Simulation summary

We ran DFT-PBEsol on trigonal BaV<sub>2</sub>CoO<sub>8</sub> (P-3) (remark: doubtful; without LO-TO splitting) and found that its highest zone-center phonon frequency is 910 cm⁻¹.